According to r²SCAN, Na4Np3TiS8 [R-3m] has a magnetic moment per atom of 0.81 μ_B/atom.
According to r²SCAN+rVV10, triclinic C12H44N4O16P4 [P-1, triclinic] has a mh* (21° from a) of 33 mₑ.
At the r²SCAN level, orthorhombic Pd2InSi [Pmmn, orthorhombic] shows a CIE L* of 79, a CIELAB red-green coordinate a* of -1, a CIELAB yellow-blue coordinate b* of -1 and a CIE 1976 a,b chroma of 2.
According to r²SCAN+U, triclinic BaCuZn2F8 [P-1, triclinic] has an opposite-spin valence band edge below the VBM of 0.33 eV and a spin splitting between the conduction band edges of 1.60 eV.
At the r²SCAN level, rhombohedral Ca2LaAg2Sn2 [R-3m, rhombohedral] shows a shear modulus of 31.8 GPa, a Young's modulus of 77.3 GPa, a negative ratio of transverse to axial strain of 0.22, a mass density of 5.81 g/cm3, a bulk modulus of 42.0 GPa and a universal elastic anisotropy (AU) of 0.43.
According to r²SCAN, monoclinic Ca2HfTaN4 [P2/m, monoclinic] has a ΔEf of -1.63 eV atom⁻¹.
According to r²SCAN, Zr3Ir4Ge2Si2 [Immm] has a ΔEf of -0.98 eV atom⁻¹.
According to r²SCAN+rVV10, orthorhombic KCuPu2Te4 [Cmcm, orthorhombic] has an average electron effective mass of 14.00 mₑ.
According to r²SCAN, tetragonal CoCuSb [P4/nmm, tetragonal] has a mean atoms-in-molecules (AIM) charge on Co of 0.04 e, a mean atoms-in-molecules (AIM) charge on Cu of 0.00 e and a mean atoms-in-molecules (AIM) charge on Sb of -0.04 e.
According to r²SCAN, hexagonal Y5AuSn3 [P6_3/mcm, hexagonal] (remark: metallic, and in good metals electrons carry most of the heat) has a Pugh's ductility index (B/G) of 1.63, a longitudinal sound velocity of 4.26 km s⁻¹, a S-wave velocity VS of 2.48 km s⁻¹, a Debye-averaged speed of sound of 2.75 km s⁻¹, a Debye temp. of 273 K and a κ_min of 0.57 W/m-K.
According to r²SCAN+rVV10 shifted to the HSE06 gap, orthorhombic Ca2MgSbAs [Cmc2_1, orthorhombic] has a computed offset of the absorption onset above the band gap of 0.16 eV, a direct optical absorption onset E_onset at 10 μm⁻¹ of 2.71 eV, a 589 nm absorption coefficient due to k-conserving transitions of 3.0 per μm and a limiting efficiency of a 0.5-micrometre-thick solar cell based on the direct absorption spectrum of 22.8 %.
At the r²SCAN level, the 119Sn Mössbauer spectrum of triclinic Y4FeSn [P-1, triclinic] shows a δ(Sn) relative to CaSnO3 or SnO2 of 1.79 mm/s, a quadrupole splitting ΔEQ of Sn of -1.45 mm/s, a Sn-site Vzz of 17.4 ×10²¹ V/m² and a Sn quadrupolar asymmetry parameter ηQ of 0.23.
According to r²SCAN + spin-orbit coupling, orthorhombic SnS (tin(II) sulfide) [Fddd, orthorhombic] has a valence-band spin splitting of 0.00 meV, a VB spin-splitting coefficient α of 0.00 eV Å, a conduction-band spin splitting of 0.00 meV and a conduction-band spin-splitting coefficient α of 0.00 eV Å.
According to r²SCAN, hexagonal PdCrS2 [P6_3/mmc, hexagonal] has a maximum spin moment within an atomic sphere of 2.05 Bohr magnetons.
According to r²SCAN, tetragonal BaSrMg2Ge2 [P4mm, tetragonal] has a bulk resistivity times mean free path along the axis where the product is largest of 658 ×10⁻¹⁶ Ω m².
According to r²SCAN+rVV10, rhombohedral Rb3LiPa3S8 [R-3m, rhombohedral] has a ΔEf of -1.74 eV atom⁻¹.
At the r²SCAN level, monoclinic Sc4Ni3 [C2/m, monoclinic] shows a ΔEf of -0.33 eV atom⁻¹.
At the r²SCAN+U level, cubic MgMo2O4 [Fd-3m, cubic] shows a slope of Eg versus pressure of 20.3 meV/GPa, a computed derivative of the band gap with respect to ln V of -3.19 eV, a d ln μ/d ln V of the magnetic moment μ of 0.37 and a bulk modulus of 158 GPa.
According to r²SCAN, rhombohedral AgInF6 [R-3, rhombohedral] has an electron effective mass mn* (density of states) of 19 mₑ, an effective DOS Nc (T = 300 K) of 2e+21 cm⁻³, a spacing of the two lowest conduction bands in the spin channel of the CBM of 0.06 eV, a hole mass of 21 mₑ, a mh* (DOS) of 22 mₑ and an effective density of states in the valence band at 300 K of 2.7e+21 cm⁻³.
At the r²SCAN+rVV10 shifted to the HSE06 gap level, Rb2MgSnS4 [I-4] shows a long-wavelength refractive index of 2.02, an ε∞ of 4.10, an index of refraction at 589 nm of 2.11, a zero-frequency electronic birefringence Δn(0) of 0.100, a Δn at 589 nm of 0.110 and a Vd of 16.
At the r²SCAN+rVV10 level, monoclinic Ca2ScZrSb4 [P2/m, monoclinic] shows a stiffness coefficient c46 of 20.6 GPa.
According to r²SCAN, tetragonal YMg8Cu4 [I4/mmm, tetragonal] has an imaginary dielectric function ε2 (interband only) at 3 eV of 9.8 and an imaginary dielectric function ε2 (interband only) at 5 eV of 3.1.
At the HSE06 level, triclinic C7H8BBrO3 [P-1, triclinic] shows a computed VBM–CBM gap of 4.24 eV.
According to r²SCAN, orthorhombic Ni14RhPt [Amm2, orthorhombic] has a density of states at the Fermi level with spin-orbit coupling of 1.07 per eV per atom and an E_coh with spin-orbit coupling of 4.63 eV atom⁻¹.